Simulation summary

1. clean RuAl(110), surface Ru atom (bonded to 6 Al and 4 Ru, and to Al of the adsorbate; level with the adsorbate-free surface's top heavy atom) beside intact adsorbed AlMe2(OiPr), θ = 1.00 nm⁻²: r²SCAN ΔSCF on r²SCAN+rVV10 geometries (remark: its lab check passed, but had no case like this; at best metastable, as a reacted form is lower) binding energy offset of the ruthenium 3d5/2 photoemission peak from the substrate's own peak -0.16 eV, initial-state contribution to the substrate-referenced ruthenium 3d5/2 binding-energy shift -0.09 eV, final-state contribution to the Ru 3d5/2 core-level shift relative to the substrate peak -0.07 eV